First-principles data

Ni(CH3C(O)CC(CH3)O)(acac) adsorbed on Al/Ni-terminated NiAl(110), acac: acetylacetonate; optB88-vdW//rev-vdW-DF2 (remark: the same calculation in rev-vdW-DF2 missed its lab check); energy of formation from Ni(s), CH4(g), H2O(g) and H2(g): 8.25 eV
gas-phase dissociation SiMe2(OH)⁻ → SiMe2⁻ + OH; ωB97M-V//ωB97X-D3(BJ) (remark: not checked against measurements); energy of dissociation at 0 K: 4.85 eV
Mg2Ir5SiB2 [#127], r2SCAN lattice parameters and atomic positions; r²SCAN+SOC; ballistic-limit conductance per cross-sectional area, current crossing the (001) plane: 0.360 ×10¹⁵ S/m²; ballistic-limit conductance per cross-sectional area, current crossing the (100) plane: 0.197 ×10¹⁵ S/m²; ballistic-limit conductance per cross-sectional area, current crossing the (110) plane: 0.197 ×10¹⁵ S/m²; ballistic-limit conductance per cross-sectional area, current crossing the (101) plane: 0.346 ×10¹⁵ S/m²; ballistic-limit conductance per cross-sectional area, current crossing the (111) plane: 0.337 ×10¹⁵ S/m²
H-WSTe/WSe2 van der Waals bilayer (AbA CaC, upper layer ordered Te-W-S from the interface), stacking written from the bottom layer up, anion sites capitalized, lattice mismatch fully accommodated by strain; HSE06 on r²SCAN+rVV10 geometries (remark: not checked against measurements); calculated bandgap energy: 1.16 eV
low-density non-crystalline InGaZnO4 (mass density 4.75 g/cm³), O atom (bonded to 1 In and 3 Zn; 3.53 Å from the defect) at an O vacancy holding one H (charge +1; as H on metal; the missing O was bonded to 2 In, 1 Ga and 1 Zn; nearest metals Zn at 2.1 Å, Ga at 2.2 Å, In at 2.6 Å, In at 2.7 Å and Ga at 3.3 Å); r2SCAN (remark: not checked against measurements; a learned potential made the glass; without the cell's charged background, about 0.2 eV higher per unit of positive charge; with the core hole its sign may differ); initial-state ΔBE(O 1s) vs. the O mean in the defect-free film: 0.01 eV; initial-state contribution to the O 1s binding energy shift, referenced to the same atom with no defect present: 0.24 eV
W2C (tungsten carbide) [#162], titanium diffusing interstitially; PBEsol on r²SCAN geometries (remark: not checked against measurements); Em (3D): 1.44 eV; solution energy at the highest saddle point, relative to bulk Ti: 5.55 eV
CoCp2 adsorbed on hydroxylated monoclinic HfO2(-111), with 2.3 terminal OH, 2.3 bridging OH and 2.3 H2O per nm², coverage 0.76 per nm², intact; HSE06-D3//r²SCAN+rVV10 (remark: not checked against measurements); adsorbate binding energy Eb (more negative = stronger binding): -0.84 eV
the reaction AlF2* → AlF* + F* on Mo(321); r²SCAN+rVV10//rev-vdW-DF2 (remark: this method puts whole depositions too far uphill); reaction energy at infinite separation of the adsorbed species: -0.35 eV
CF3 adsorbed on Rh(111) already carrying 4.0 N adatoms per square nanometre, simulation cell of 1.01 nm² in the surface plane; RPBE//rev-vdW-DF2 (remark: the same calculation in rev-vdW-DF2 missed its lab check on clean surfaces); formation energy (gas-phase references: HF, CH4, H2): 3.22 eV; adsorption energy difference from the bare surface (positive if weaker): 0.24 eV
gas-phase silylation reaction TaF5 + SiH2Cl2 → Ta(SiHCl2)F4 + HF; PBE0-D3(BJ)//ωB97X-D3(BJ) (remark: not checked against measurements; the saddle lies below the separated products); activation enthalpy at 298 K relative to the separated reactants on the singlet surface: 158.0 kJ/mol
I substituting for one Si atom at a depth of 0.5 Å in Si-terminated tetragonal MoSi2(112), iodine relaxes away from the ideal site; rev-vdW-DF2; h_I above the clean-surface top atomic plane: 1.27 Å; I displacement from the ideal lattice site: 2.00 Å; distance between I and the closest Si atom: 2.62 Å; distance between I and the closest Mo atom: 2.90 Å; net Bader charge of I: -0.37 e; Δr_max (host atoms): 0.35 Å
aqueous cleavage of the Si-Si bond of SiH(OH)-SiH2 in the ring SiH(OH)(SiH2)3 (a cluster model of amorphous silicon) by HF2⁻, 1 M etchant, 3 more waters treated explicitly, associative channel; PBE0-D3(BJ)/SMD//B3LYP-D4 (remark: this method missed its lab check); Gibbs free energy change from the separated reactants to the product complex at 25 °C: -117.7 kJ/mol
gas-phase reaction Si(CH3)2(N(CH3)2)2 + SiH(OSiH3)3 → Si(CH3)2(N(CH3)2)(Si(OSiH3)3) + HN(CH3)2, second reactant: a molecular model of a hydride; surface modeled: silica; ωB97X-D3(BJ); reaction entropy change ΔS at 298 K and a pressure of 1 bar: -2.7 J/(mol K); zero-point energy correction to the reaction enthalpy: 6.1 kJ/mol
bixbyite In2O3, N_O; G0W0@r²SCAN + r²SCAN relaxation energies (remark: the host's gap may be too narrow; not converged with the cell's size; not checked against measurements); (0/-) defect level above the top of the valence band: 2.00 eV
gas-phase dissociative electron attachment e⁻ + disilazane → SiH3NH⁻ + SiH3; B2GP-PLYP-D3(BJ)//ωB97X-D3(BJ) (remark: not checked against measurements); thermochemical threshold at 0 K: 2.68 eV
the gas-phase dissociative electron attachment e⁻ + AlH2(SiH3) → AlH2 + SiH3⁻; CCSD(T)//ωB97X-D3(BJ) (remark: not checked against measurements); thermochemical threshold at 0 K: 1.60 eV
the reaction CHCHCH* → CHCHC* + H* on Si-terminated tetragonal WSi2(112); rev-vdW-DF2 (remark: this method missed its lab check); ETS − EIS, with the adsorbed reactant as initial state: 0.81 eV
thermal ALD of Ir on Ir(111) from Ir(EtCp)(CO)2, then chd, doses: 10 Pa for 2 s then 100 Pa for 10 s, with 5 s purges, chd: 1,3-cyclohexadiene; a mean-field microkinetic model on RPBE//rev-vdW-DF2 (worse than guessing on published processes) (remark: this model missed its lab check; the precursor already loosens a ligand as it lands; the model has no sink for the precursor's carbon, so any that stays limits growth; no growth of Ir, with solid C favoured; that may be false, as this functional puts deposition too far uphill); net number of Ir atoms deposited per unit area per cycle at 200 °C: 0.00 atoms/nm²; net number of Ir atoms deposited per unit area per cycle at 300 °C: 0.093 atoms/nm²
theta-CuGa2 [#123], r2SCAN lattice parameters and atomic positions; r²SCAN+SOC; ⟨vF⟩: 12.7 ×10⁵ m/s
an isolated pair of neutral Ir and Au atoms, lowest electronic state found, head-on collision, by centre-of-mass energy; scalar-relativistic Hartree-Fock (remark: not checked against measurements); minimum approach distance at an energy of 300 eV: 1.023 Å; minimum approach distance at an energy of 1000 eV: 0.784 Å; minimum approach distance at an energy of 3000 eV: 0.592 Å
bare Ru(0001), (cyclopentadienyl)tris(dimethylamido)hafnium adsorbed on a full inhibitor layer of trichloro(propyl)silane (bound by Si(nPr)Cl3 → SiC3H7Cl* + 2 Cl*; 1.3 per nm²), less one molecule per cell,, 1.57 nm² cell; r²SCAN+rVV10 (remark: the inhibitors move aside, over an unknown barrier); nearest-neighbour distance from the molecule's N to surface Ru: 2.19 Å; nearest-neighbour distance from the molecule's Hf to surface Ru: 3.00 Å; h(Hf) of the precursor above the uppermost heavy atom of the unperturbed layer: -0.8 Å; q_Bader of the adsorbed molecule: 0.14 e
a shorted capacitor of polar (Pca21) Hf0.5Zr0.5O2 (001) between Mo(110) electrodes, 8 cation planes thick, ordered alloy, bcc Mo strained to fit the film, abrupt single-domain model, polarization counted from cubic fluorite, with Al in place of all the outermost cations and 1/2 O removed for each outermost cation at its top interface; TASK on r²SCAN+rVV10 geometries (remark: not checked against measurements); ΦBn(P↑) − ΦBn(P↓), averaged over both interfaces: -0.92 eV
β-Si3N4(0001) with surface densities of 6.0 nm⁻² for NH2 and 6.0 nm⁻² for NH, band of the scissor of NH2 bonded to Si (6 modes per cell) at the reacting site before the step N-MoF5* + NH3 → N-MoF4(NH2)* + HF (earlier: MoF6 binds at N-H and loses F as HF; one surface proton had also moved), lateral cell size 1.5 nm²; r²SCAN+rVV10 (remark: such values missed their lab check in r2SCAN+rVV10); harmonic frequency ω of the band's lowest-frequency mode: 1535 cm⁻¹; harmonic frequency ω of the band's highest-frequency mode: 1558 cm⁻¹; harmonic frequency (E ⊥ surface): 1555 cm⁻¹; harmonic IR band position for light polarized parallel to the surface: 1541 cm⁻¹
diamond cubic Si [Fd-3m], N on Si's site next to Zn on Si's site, charge -1, atom: Si with 3 Si at 2.32 to 2.36 Å and 1 Zn at 2.34 Å, 2.3 Å from the defect; PBEsol ΔSCF on r²SCAN geometries (remark: such values missed their lab check; one k-point can split like atoms by about 0.3 eV; the frozen core may make Si's shifts 10 to 20% too large); Si 2p core-level binding energy shift from the defect-free crystal: -0.87 eV